Computed values

We ran r2SCAN on La3CuZn2 [Cmmm, no. 65] and found that its (ρλ)_max (worst transport axis) is 17.0 ×10⁻¹⁶ Ω m².
We ran r2SCAN on NbIrSi [Pnma] and found that its (ρλ)_max (worst transport axis) is 59.9 ×10⁻¹⁶ Ω m².
When Y5MgAu4 [P4/mmm, no. 123] is calculated with r2SCAN, the (ρλ)_max (worst transport axis) is 16.5 ×10⁻¹⁶ Ω m².
We ran r2SCAN on CrRh5Cu2 [I4/mmm, no. 139] and found that its (ρλ)_max (worst transport axis) is 9.15 ×10⁻¹⁶ Ω m² and its transport spin polarization is 24 %.
We ran r2SCAN on Ca2IrInN [P4/mmm, no. 123] and found that its (ρλ)_max (worst transport axis) is 13.8 ×10⁻¹⁶ Ω m².
We ran r2SCAN on Sc2Co5SiB2 [P4/mbm] and found that its (ρλ)_max (worst transport axis) is 37.5 ×10⁻¹⁶ Ω m² and its transport spin polarization is 93 %.
When WTeSe [C2/m, no. 12] is calculated with r2SCAN+rVV10, the (ρλ)_max (worst transport axis) is 133 ×10⁻¹⁶ Ω m².
When Cr2Rh5Ir [Amm2, no. 38] is calculated with r2SCAN, the (ρλ)_max (worst transport axis) is 13.4 ×10⁻¹⁶ Ω m².
We ran r2SCAN on AgAl [P2_1/m, no. 11] and found that its (ρλ)_max (worst transport axis) is 18.3 ×10⁻¹⁶ Ω m².
When Ba2SiAsP [Pmmn, no. 59] is calculated with r2SCAN+rVV10, the (ρλ)_max (worst transport axis) is 508 ×10⁻¹⁶ Ω m².
When Sc4Ga5Si2 [P2/m] is calculated with r2SCAN, the (ρλ)_max (worst transport axis) is 20.0 ×10⁻¹⁶ Ω m².
When CaRh4Ga2Si [R-3m] is calculated with r2SCAN, the (ρλ)_max (worst transport axis) is 30.0 ×10⁻¹⁶ Ω m².
When Ti5WSn2 [I4/mmm] is calculated with r2SCAN, the (ρλ)_max (worst transport axis) is 16.8 ×10⁻¹⁶ Ω m² and the transport spin polarization is 13 %.
When Ti2Pd2Pt [Cmcm, no. 63] is calculated with r2SCAN, the (ρλ)_max (worst transport axis) is 29.7 ×10⁻¹⁶ Ω m².
When AgZn2Ga8 [P-1] is calculated with r2SCAN, the (ρλ)_max (worst transport axis) is 13.5 ×10⁻¹⁶ Ω m².
When CaMg2Pt [Cmcm, no. 63] is calculated with r2SCAN, the (ρλ)_max (worst transport axis) is 18.4 ×10⁻¹⁶ Ω m².
When SrHfPt2 [P4/mmm, no. 123] is calculated with r2SCAN, the (ρλ)_max (worst transport axis) is 16.5 ×10⁻¹⁶ Ω m².
When SrAgSn2 [Cmcm, no. 63] is calculated with r2SCAN, the (ρλ)_max (worst transport axis) is 28.2 ×10⁻¹⁶ Ω m².
When Sc4GeAs2P [P2/m, no. 10] is calculated with r2SCAN, the (ρλ)_max (worst transport axis) is 35.7 ×10⁻¹⁶ Ω m².
When V3MoFe2 [P4/mmm, no. 123] is calculated with r2SCAN, the (ρλ)_max (worst transport axis) is 8.61 ×10⁻¹⁶ Ω m² and the transport spin polarization is -13 %.
We ran r2SCAN on Rh4SnAs3 [Pm, no. 6] and found that its (ρλ)_max (worst transport axis) is 43.8 ×10⁻¹⁶ Ω m².
We ran r2SCAN on MnNiCu2 [I4/mmm] and found that its (ρλ)_max (worst transport axis) is 10.3 ×10⁻¹⁶ Ω m² and its transport spin polarization is 50 %.
When Ba2Sr3InGa5 [P-6m2] is calculated with r2SCAN, the (ρλ)_max (worst transport axis) is 30.5 ×10⁻¹⁶ Ω m².
We ran r2SCAN on V4Cr2Ga3N3 [C2/c, no. 15] and found that its (ρλ)_max (worst transport axis) is 32.4 ×10⁻¹⁶ Ω m² and its transport spin polarization is -18 %.